Computed values

We ran r²SCAN on the (120) surface of Cd1 O4 Si1 Zn1 (space group Pnma) and found that its surface energy is 0.87 J/m2.
When the (111) surface of MgRh2Ga intermetallic (space group Fm-3m) is calculated with r²SCAN, the surface energy is 2.18 J/m2.
When the (102) surface of BeGaSiBN4 (space group I-4) is calculated with r²SCAN, the surface energy is 2.39 J/m2.
We ran r²SCAN on the (100) surface of PdPt5 intermetallic (space group C2/m) and found that its surface energy is 1.66 J/m2.
When the (01-13) surface of Na1 Sb1 Te2 (space group P-3m1) is calculated with r2SCAN+rVV10, the surface energy is 0.41 J/m2.
When the (010) surface of La2Zr4Al3C3 (space group C2/m) is calculated with r²SCAN, the surface energy is 1.70 J/m2.
When the (210) surface of antiperovskite La3AlN is calculated with r²SCAN, the surface energy is 1.04 J/m2.
When the (2-1-12) surface of Bi6 Eu1 Ge5 Te15 (space group P31m) is calculated with r2SCAN+rVV10, the surface energy is 0.41 J/m2.
We ran r²SCAN on the (111) surface of B2 TiCo (space group Pm-3m) and found that its surface energy is 2.71 J/m2.
When the (0001) surface of Sc8In23MoS48 (scandium indium molybdenum sulfide) (space group R3) is calculated with r²SCAN, the surface energy is 0.28 J/m2.
We ran r²SCAN on the (331) surface of Ti2FePd intermetallic (space group Fm-3m) and found that its surface energy is 1.96 J/m2.
We ran r²SCAN on the (111) surface of Pt4Si (space group Cmmm) and found that its surface energy is 1.75 J/m2.